Calculated properties

aminated m-HfO<sub>2</sub>(001) (3.8 bridging NH<sub>2</sub>/nm², 3.8 bridging OH/nm²), etch step *Hf + *OH + HF(g) + NH3(g) → *Hf-F + H2O(g) + NH3(g) (HF turning OH into H2O, with NH3 as the proton's relay), surface unit cell of 1.06 nm²; transition-state theory on RPBE//r2SCAN+rVV10 (remark: not checked against measurements; the barrier may be largely the molecule's release from another site; the products lie above the transition state; the surface is metastable, as it has a lower form); log10 of the first-order rate constant in s⁻¹ for reaction of the adsorbed reactant at 25 °C: 4.5; log10 of the first-order rate constant in s⁻¹ for reaction of the adsorbed reactant at 250 °C: 8.0; log10 of the first-order rate constant in s⁻¹ for reaction of the adsorbed reactant at 600 °C: 9.8
interstitial H in amorphous In-Ga-Zn oxide (In:Ga:Zn = 5:1:3), charge -1, with H bonded to Zn at 1.63 Å, Zn at 1.66 Å, and 2.49 Å from the nearest O; r2SCAN (remark: a learned potential made the glass; this method's wavenumbers just missed their lab check); top harmonic frequency among the H vibrations: 1843 cm⁻¹; net atomic charge of H from Bader analysis: -0.44 e
hexagonal Ga1 N1 in #186, nitrogen vacancy at the (10-10) IDB* inversion domain boundary, charge state +1; r2SCAN (remark: not checked against measurements); E<sub>seg</sub> at the site nearest the fault plane, negative for binding: -0.254 eV
aqueous cleavage of the Si-N bond of Si(NH2)3-NH2 (a cluster model of silicon nitride) by water (helped by NH4⁺), associative pathway, 3 additional explicit waters, etchant concentration 1 mol/L; ωB97M-V/SMD//B3LYP-D4 (remark: this method missed its lab check); ΔE<sub>elec</sub> of the reactant complex vs. separated reactants: -52.8 kJ mol⁻¹; ΔE<sub>elec</sub> of TS1 (Si–O formation, H transfer) vs. separated reactants: -25.4 kJ mol⁻¹; electronic energy of INT (adduct) relative to infinitely separated reactants: -87.1 kJ mol⁻¹; ΔE<sub>elec</sub> of the Si–N bond-breaking transition state TS2 vs. separated reactants: -65.8 kJ mol⁻¹; electronic energy of the post-reaction complex with respect to the separated reactants: -154.2 kJ mol⁻¹
amorphous phase of In-Ga-Zn-O with 1:2:1 cation stoichiometry, Ga atom (bonded to 4 O; 2.83 Å from the defect) at an O vacancy holding one H (charge +1; as H on metal; the missing O was bonded to 1 In, 1 Ga and 1 Zn; nearest metals Ga at 1.8 Å, In at 2.1 Å, Zn at 2.5 Å, Ga at 2.8 Å and Zn at 3.4 Å); LAK on r2SCAN geometries (remark: such values missed their lab check; a learned potential made the glass); quadrupole interaction constant C_Q of the ⁷¹Ga nucleus: 20.6 MHz
non-defect Si-O bond near the interface of a-InGaZnO<sub>4</sub> covered by a-SiO<sub>2</sub>, 0.1 Å into the amorphous InGaZnO4 from interface 2, total charge 0, reaction: Si-O + H2 → Si-H + H-O; HISS (remark: one path at one site in one model; an end point may not be fully relaxed; the path dips below its start; not checked against measurements); IS energy referenced to the separated reactants, neutral site and gas-phase H<sub>2</sub>: 0.26 eV
wurtzite ZnO in #186, nickel on the zinc site (Ni<sub>Zn</sub>), defect density 1e20 cm-3, +1 charge state, 3 unpaired spins, electron-phonon scattering not included; r2SCAN + T-matrix and Boltzmann transport (remark: this method missed its lab check on dopants that give free carriers; leaves out scattering by the defect's spin or reorientation); average phonon-defect relaxation rate 1/τ at 1.5 THz, mass mismatch only: 0.010 ns⁻¹; average phonon-defect relaxation rate 1/τ at 2 THz, mass mismatch only: 0.037 ns⁻¹; average phonon-defect relaxation rate 1/τ at 3 THz, mass mismatch only: 0.51 ns⁻¹; average phonon-defect relaxation rate 1/τ at 4 THz, mass mismatch only: 0.89 ns⁻¹
C in Fd-3m, B on C's site at the intrinsic stacking fault on (111), charge -1; r2SCAN (VASP) (remark: not checked against measurements); E<sub>seg</sub> at the site nearest the fault plane, negative for binding: -0.103 eV